Within r2SCAN with HSE06 band edges, the ScCu/diamond(111) interface (remark: this method failed its lab check) is found to have a ΦBn of 4.18 eV and a ΦBp of 1.12 eV. LaRh2(100) [Fd-3m] on top of AlGa3N4(010) [Cm] [wurtzite (11-20)] was studied in r2SCAN+rVV10, where its closest atomic contact across the interface equals 2.14 Å and its interface dipole (ID) equals -0.63 eV. zinc germanium arsenide (101) [I-42d] with a zinc tin arsenide (101) [I-42d] overlayer, lattice match 2 was studied in r2SCAN+rVV10 with dielectric-dependent hybrid r2SCAN band edges (remark: not checked against measurements), where its valence band offset ΔEv (positive if lower in ZnGeAs2) equals 0.01 eV and its conduction band offset ΔEc (positive if lower in ZnGeAs2) equals -0.34 eV. Within DFT-r2SCAN, Ge in place of Si at the interface of C49-TiSi2(131) on Si(111) (0.65×10¹⁴ per cm²) (remark: an idealized interface; this method failed its lab check) is found to have a dopant segregation energy (interface minus Si bulk) of -0.07 eV, a segregation energy from bulk C49-TiSi2 of -0.37 eV and a change in electron barrier height upon doping of 0.00 eV.